InAcI (P-3m1) was studied in the learned potential PET-MAD, at its own relaxed structure and not DFT's, where its equilibrium volume predicted by a machine-learned interatomic potential equals 40.58 Å³/atom, its MLFF-predicted E_form after MLFF relaxation equals -1.165 eV/atom and its ML-potential decomposition energy (negative if stable, all structures relaxed with the same potential) equals -65 meV/atom.